Compound; Symmetry; System; Functional; Magnetic moment per atom [μB per atom]
VSnSe4; P-3m1; -3.6% biaxial strain in the (0001) plane, other dimensions held; PBE+D3(BJ); 0.17
Fe2Co3Ni2; I4mm; +1.2% uniaxial strain parallel to [110]; PBE; 1.60
MgFeO2; R-3m; -; PBEsol; 1.00
CoF3; R-3c; sheared by +3.6% between the [11-20] and [0001] axes; PBE; 0.54